Simulation summary

| compound | case | functional | remark | result |
|---|---|---|---|---|
| reaction of HF with SiHF2(GeH3) in water to give SiF3(GeH3) and H2 | undissociated solutes at 1 mol L⁻¹ in pure water, no explicit solvent molecules | DLPNO-CCSD(T)/CBS//B3LYP-D4 plus ωB97M-V/SMD solvation | checked against only a few measurements; the continuum hydrates HF too weakly | change in Gibbs energy on reaction at 25 °C -121.1 kJ/mol |
| reaction of H2O2 with GeH(GeH3)2(SiH3) in water to give H2O and Ge(OH)(GeH3)2(SiH3) | undissociated solutes at 1 mol L⁻¹ in pure water, no explicit solvent molecules | PBE0-D3(BJ)/SMD//B3LYP-D4 | checked against only a few measurements | change in Gibbs energy on reaction at 25 °C -341.3 kJ/mol |
| the aqueous reaction H3PO4 + Si(OH)3(OSiF3) → SiF3(OP(O)(OH)2) + Si(OH)4 | undissociated molecules at 1 mol/L in pure water, no explicit solvent | r2SCAN-D4/SMD//B3LYP-D4 | checked against only a few measurements | change in Gibbs energy on reaction at 25 °C 23.9 kJ/mol |
| aqueous reaction HF + Si(OH)3(OSi(OH)2(OSi(OH)3)) → Si(OH)4 + Si(OH)3(OSiF(OH)2) | undissociated solutes at 1 mol L⁻¹ in pure water, no explicit solvent molecules | LC-ωPBE-D3(BJ)/SMD//B3LYP-D4 | checked against only a few measurements; the continuum hydrates HF too weakly | change in Gibbs energy on reaction at 25 °C -26.1 kJ/mol |
| reaction of H2O with Si(SiH3)(OSiH3)3 in water to give SiH3(OH) and Si(OH)(SiH3)(OSiH3)2 | undissociated solutes at 1 mol L⁻¹ in pure water, no explicit solvent molecules | ωB97M-V/SMD//B3LYP-D4 | checked against only a few measurements | change in Gibbs energy on reaction at 25 °C 8.2 kJ/mol; Δ_rE (electronic) 21.7 kJ/mol |
| reaction of H2O with SiH2(OH)(SnH3) in water to give SiH2(OH)2 and SnH4 | undissociated solutes at 1 mol L⁻¹ in pure water, no explicit solvent molecules | r2SCAN-D4/SMD//B3LYP-D4 | checked against only a few measurements | change in Gibbs energy on reaction at 25 °C -92.4 kJ/mol |
| reaction of Si(CH3)(OSiH3)3 with H2O2 in water to give Si(OCH3)(OSiH3)3 and H2O | undissociated solutes at 1 mol L⁻¹ in pure water, no explicit solvent molecules | DLPNO-CCSD(T)/CBS//B3LYP-D4 plus ωB97M-V/SMD solvation | checked against only a few measurements | change in Gibbs energy on reaction at 25 °C -332.7 kJ/mol |
| reaction of H3PO4 with Mo(O)2(OH)(OMo(O)2(OH)) in aqueous solution to form P(O)(OH)2(OMo(O)2(OH)) and Mo(O)2(OH)2 | undissociated solutes at 1 mol L⁻¹ in pure water, no explicit solvent molecules | ωB97M-V/C-PCM//B3LYP-D4 | checked against only a few measurements | change in Gibbs energy on reaction at 25 °C 16.7 kJ/mol |
| reaction between HF and Y(OH)2(OSi(OH)3)(H2O) in water yielding Si(OH)4 and YF(OH)2(H2O) | undissociated solutes at 1 mol L⁻¹ in pure water, no explicit solvent molecules | PBE0-D3(BJ)/SMD//B3LYP-D4 | checked against only a few measurements; the continuum hydrates HF too weakly | change in Gibbs energy on reaction at 25 °C -44.0 kJ/mol |
| the aqueous reaction NH3 + Si(OH)3(OAl(OH)2(H2O)) → Si(OH)4 + Al(OH)2(NH2)(H2O) | undissociated molecules at 1 mol/L in pure water, no explicit solvent | DLPNO-CCSD(T)/CBS//B3LYP-D4 plus ωB97M-V/SMD solvation | checked against only a few measurements | change in Gibbs energy on reaction at 25 °C -8.2 kJ/mol |
| reaction of HF with Si(NH2)3(SiH3) in water to give SiF(NH2)3 and SiH4 | undissociated solutes at 1 mol L⁻¹ in pure water, no explicit solvent molecules | PBE0-D3(BJ)/SMD//B3LYP-D4 | checked against only a few measurements; the continuum hydrates HF too weakly | change in Gibbs energy on reaction at 25 °C -150.6 kJ/mol |
| reaction Si(NH2)3(NHSi(OH)3) + H2O → Si(OH)(NH2)3 + Si(OH)3(NH2) in aqueous solution | undissociated solutes at 1 mol L⁻¹ in pure water, no explicit solvent molecules | PBE0-D3(BJ)/SMD//B3LYP-D4 | checked against only a few measurements | change in Gibbs energy on reaction at 25 °C -31.8 kJ/mol |
| reaction of H2O2 with Ga(OH)2(SbH2)(H2O) in water to give H2O and Ga(OH)2(OSbH2)(H2O) | undissociated solutes at 1 mol L⁻¹ in pure water, no explicit solvent molecules | DLPNO-CCSD(T)/CBS//B3LYP-D4 plus ωB97M-V/SMD solvation | checked against only a few measurements | change in Gibbs energy on reaction at 25 °C -354.1 kJ/mol |
| the aqueous reaction H2O + GeF2(SiH3)2 → GeF2(OH)(SiH3) + SiH4 | undissociated molecules at 1 mol/L in pure water, no explicit solvent | DLPNO-CCSD(T)/CBS//B3LYP-D4 plus ωB97M-V/SMD solvation | checked against only a few measurements | change in Gibbs energy on reaction at 25 °C -36.2 kJ/mol |
| aqueous HCl + Sn(OH)3(OIn(OH)2(H2O)) reaction that gives In(OH)3(H2O) + SnCl(OH)3 | undissociated solutes at 1 mol L⁻¹ in pure water, no explicit solvent molecules | ωB97M-V/C-PCM//B3LYP-D4 | checked against only a few measurements | change in Gibbs energy on reaction at 25 °C -46.8 kJ/mol |
| aqueous process yielding P(O)(OH)2(OGaCl2(H2O)) + SbH3 from H3PO4 + GaCl2(SbH2)(H2O) | undissociated solutes at 1 mol L⁻¹ in pure water, no explicit solvent molecules | DLPNO-CCSD(T)/CBS//B3LYP-D4 plus ωB97M-V/SMD solvation | checked against only a few measurements | change in Gibbs energy on reaction at 25 °C -17.2 kJ/mol |
| aqueous NH2OH + Si(OH)3(N(SiH3)2) reaction that gives Si(OH)3(ONH2) + SiH3(NHSiH3) | undissociated solutes at 1 mol L⁻¹ in pure water, no explicit solvent molecules | DLPNO-CCSD(T)/CBS//B3LYP-D4 plus ωB97M-V/SMD solvation | checked against only a few measurements | change in Gibbs energy on reaction at 25 °C -26.5 kJ/mol |
| reaction Si(CH3)3(NHSi(OH)3) + HF → Si(CH3)3(NH2) + SiF(OH)3 in aqueous solution | undissociated solutes at 1 mol L⁻¹ in pure water, no explicit solvent molecules | ωB97M-V/SMD//B3LYP-D4 | checked against only a few measurements; the continuum hydrates HF too weakly | change in Gibbs energy on reaction at 25 °C -69.4 kJ/mol; Δ_rE (electronic) -57.2 kJ/mol |
| aqueous reaction H2O + H16Si10 (SMILES [SiH2]1[SiH]2[SiH2][SiH]3[SiH2][SiH]1[SiH2][SiH]([SiH2]2)[SiH2]3) → H16OSi10 (SMILES O[Si]12[SiH2][SiH]3[SiH2][SiH]([SiH2][SiH]([SiH2]3)[SiH2]1)[SiH2]2) + H2 | undissociated solutes at 1 mol L⁻¹ in pure water, no explicit solvent molecules | ωB97M-V/SMD//B3LYP-D4 | checked against only a few measurements | change in Gibbs energy on reaction at 25 °C -37.4 kJ/mol; Δ_rE (electronic) -24.8 kJ/mol |
| reaction of HF with SiF(OSiH3)3 in water to give SiF2(OSiH3)2 and SiH3(OH) | undissociated solutes at 1 mol L⁻¹ in pure water, no explicit solvent molecules | LC-ωPBE-D3(BJ)/SMD//B3LYP-D4 | checked against only a few measurements; the continuum hydrates HF too weakly | change in Gibbs energy on reaction at 25 °C -19.7 kJ/mol |
| the aqueous reaction HF + Ge(OH)3(GeH3) → GeH4 + GeF(OH)3 | undissociated molecules at 1 mol/L in pure water, no explicit solvent | ωB97M-V/SMD//B3LYP-D4 | checked against only a few measurements; the continuum hydrates HF too weakly | change in Gibbs energy on reaction at 25 °C -31.4 kJ/mol; Δ_rE (electronic) -22.8 kJ/mol |
| the aqueous reaction HF + SiF2(CH2SiH3)2 → SiH3(CH3) + SiF3(CH2SiH3) | undissociated molecules at 1 mol/L in pure water, no explicit solvent | PBE0-D3(BJ)/SMD//B3LYP-D4 | checked against only a few measurements; the continuum hydrates HF too weakly | change in Gibbs energy on reaction at 25 °C -113.4 kJ/mol |
| reaction of CH3C(O)OOH with Si(OH)(SiH3)2(OSiH3) in water to give CH3COOH and Si(OH)(SiH3)(OSiH3)2 | undissociated solutes at 1 mol L⁻¹ in pure water, no explicit solvent molecules | ωB97M-V/C-PCM//B3LYP-D4 | checked against only a few measurements | change in Gibbs energy on reaction at 25 °C -549.5 kJ/mol |
| the aqueous reaction HF + Si(NH2)3(NHSiH3) → NH3 + SiF(NH2)2(NHSiH3) | undissociated molecules at 1 mol/L in pure water, no explicit solvent | r2SCAN-D4/SMD//B3LYP-D4 | checked against only a few measurements; the continuum hydrates HF too weakly | change in Gibbs energy on reaction at 25 °C -98.1 kJ/mol |